Calculations on a Zn atom (bonded to 4 O; 3.32 Å from the defect) at an O vacancy holding one H (charge -1; as H on metal; the missing O was bonded to 1 In, 1 Ga and 1 Zn; nearest metals Ga at 1.4 Å, In at 1.7 Å, Zn at 2.2 Å, Zn at 3.3 Å and In at 3.5 Å) in glassy InGaZnO4 with LAK on r2SCAN geometries (remark: such values missed their lab check; a learned potential made the glass; metals trap two of the electrons, and in HSE06 such forms are almost never as stable as charge +1; the sign means little, as η is near 1) yield a ⁶⁷Zn quadrupole coupling constant (C_Q) of -16.0 MHz.